Calculated properties

Q: What does r2SCAN ΔSCF on r2SCAN+rVV10 geometries give for a surface Al atom (bonded to 4 O, and to C of the adsorbate; 0.9 Å below the adsorbate-free surface's top heavy atom) beside reacted AlMe3 (split into C2H6Al (on Al and O) and CH3 (on Al)) on clean amorphous Al₂O₃ surface (surface coverage 0.90 nm⁻²) (remark: its lab check passed, but had no case like this; one small patch, and a learned potential made the glass; its calibration, in a metal, may not carry over; other products may be lower)?
A: The Al 2p3/2 core ionization energy (relative to the vacuum level of the surface with no adsorbate, calibrated using one experimental peak) is 79.62 eV.